Simulation summary

cubic Ba<sub>3</sub>WO<sub>6</sub> in Fm-3m by a calculation of effective masses (r²SCAN on HSE06's structure, without spin-orbit coupling) -> holes' distance to the next band at their edge 0.00 eV